Calculated properties

[DFT-HSE06] Eu4Sb2O (I4/mmm): volume = 29.7 A^3/atom
[DFT-PBEsol] ZrRuCuZn (Pmmm): volume = 14.7 A^3/atom
[DFT-HSE06] Cd5SnS4Te2 (P3m1): calculated energy gap = 0.93 eV
[DFT-HSE06] ordered Si0.625Ge0.375 (Cm): E_form = 0.03 eV/atom